DFT results

alpha-quartz SiO2, N–N defect pair (NO–NO), charge -1, spin 1/2, about C1 symmetry, nucleus: Si with 3 O at 1.63 Å and 1 N at 1.67 Å, 1.67 Å from the atom with the most spin by DFT-HSE06 (remark: HSE06, which gave the structure, may spread the hole too far) → integrated spin magnetization in the atom's Voronoi volume 0.015 electrons, PAW-sphere s spin population of the atom -0.003 electrons, local p-channel spin population (PAW-sphere projection) -0.001 electrons, d-projected spin magnetization within the atom's PAW sphere 0.009 electrons
amorphous InGaZnO4 cooled from the melt at 270 K/ps, O atom (bonded to 1 In, 1 Ga and 1 Zn; 3.11 Å from the defect) at an O vacancy (charge +2; the missing O was bonded to 2 In and 1 Ga; nearest metals Ga at 2.1 Å, In at 2.4 Å, In at 2.8 Å, Ga at 3.5 Å and In at 3.8 Å) by LAK on r²SCAN geometries (remark: such values missed their lab check; a learned potential made the glass; includes a lasting rearrangement of the glass) → ¹⁷O QCC (C_Q) 3.99 MHz